DFT results

With r²SCAN molecular dynamics, we obtain for the recoil ejection of F from the surface of bare p(2×2) buckled-dimer (100) surface of silicon modified by adding 16.9 fluorine atoms per square nanometer (outermost F coordinated to 1 Si of the surface, one run after a 4.419 eV kick straight out along the normal, lateral cell area 1.18 nm², 0 K) (remark: may be off, as the trajectory didn't conserve energy well) a potential energy gain after 8.28 fs of 0.87 eV, a potential energy gain after 18.48 fs of 1.84 eV, a potential energy gain after 44.38 fs of 2.74 eV, a potential energy gain after 58.98 fs of 3.40 eV, a potential energy gain after 129.97 fs of 2.98 eV and a potential energy gain after 168.86 fs of 3.12 eV.